Simulation summary

Compound, System, Functional, Remark, Vertical -2→-1 transition level above the VBM of monoclinic HfO₂ [eV], Relaxation energy after the vertical transition from charge -2 to -1 [eV], ΔQ = (Σ m_i ΔR_i²)^½ between charge states -1 and -2 [amu^½ Å]
Ti on Hf's site near the interface of monoclinic HfO2(001) on amorphous SiO2, "d = 0.8 Å from interface 2 into the monoclinic HfO₂ layer, site with 7 O nearest neighbours", hybrid DFT (HSE06), one site in one model; one charge is only metastable; a lower electronic state wasn't relaxed; this method missed its lab check; includes rebonding, 4.63, 1.75, 11.6